Calculations on Co<sub>3</sub>RuSiGe [#6] with PBE yield an average Ru-site bond length (13 nearest neighbors) of 2.624 Å.